Computed values

MACE-MPA-0 (machine-learned potential) run on CoNi7Si4 in P-3m1, no. 164, at 10 GPa finished: average volume per atom = 10 Å³/atom
GGA-PBE run on GeO8Si2Sn in P3, no. 143, +1.6% biaxial strain in the (0001) plane finished: electron effective mass = 0.66 m0
DFT-LDA run on AlTaO4 in I41md (remark: doubtful: it includes the strain energy of another functional's geometry) finished: total energy with respect to the C2/m structure = 10.88 meV/atom
GGA-PBEsol run on C2Nb3W in Cm, no. 8, -0.5% uniaxial strain along [001] finished: average volume per atom = 13 Å³/atom
PET-OMAD-S (machine-learned potential) run on Ru2IrAg in Pmm2, +0.5% biaxial strain in the (001) plane finished: average volume per atom = 14 Å³/atom
r2SCAN meta-GGA run on F4FeKNa in Amm2, no. 38, on the lattice of KNaMnF4 finished: maximum local spin moment = 3.376 μ_B
SCAN run on Mn3NSn in Pm-3m, no. 221, on the lattice of Mn3GaN finished: net magnetization = 1.8 Bohr magnetons per atom; vs expt.: unstrained Mn3NSn (perovskite, Pm-3m): saturation moment per atom = 0.396 μB (ferromagnetic, per Mn atom)
PET-OMat-S (machine-learned potential) run on zinc-blende CdSe in F-43m, -1.5% uniaxial strain along [001] finished: E_strain = 0.469 meV/atom, uniaxial stress (tension positive) = -0.344 GPa
PBE+D3(BJ) run on CsMgF3 in Pm-3m, +1.5% uniaxial strain along [111] finished: average volume per atom = 15 Å³/atom
GGA-PBEsol run on GaLi in Fd-3m, no. 227 finished: elastic stiffness c44 = 47.19 GPa, aggregate compressional wave velocity VP = 4.513 km s⁻¹, speed of sound (shear waves, polycrystal) = 2.622 km s⁻¹, Debye temperature derived from elastic moduli = 351.7 K
GGA-PBEsol run on O2Sc2Se in I4/mmm, no. 139, at 10 GPa finished: calculated band gap = 1.2 eV
GGA-PBE run on GeN4Si2 in P21/m, no. 11 finished: calculated band gap = 3.4 eV
rev-vdW-DF2 run on C4Si3Sn in Pmm2, no. 25 (remark: doubtful: the gap is so narrow that the bands may be crossed or inverted) finished: calculated Eg^dir = 0.065 eV
optB88-vdW run on ReSe4W in P-6m2, no. 187, at 3 GPa finished: D(E) averaged from about 0.2 eV below to about 0.2 eV above EF = 0.529 states/eV per atom
PET-MAD-S 1.6+D3(BJ) (machine-learned potential) run on Al2InP3 in I-4m2, no. 119, on the lattice of InAl2As3 finished: Hill-averaged shear modulus GH = 38.93 GPa, Young's modulus (Voigt–Reuss–Hill average) = 93.08 GPa, elastic stiffness c11 = 108.8 GPa, elastic stiffness c12 = 11.83 GPa, elastic stiffness c13 = 32.27 GPa, elastic stiffness c33 = 88.12 GPa
r2SCAN meta-GGA run on PbSi5 in P3m1 finished: average volume per atom = 23 Å³/atom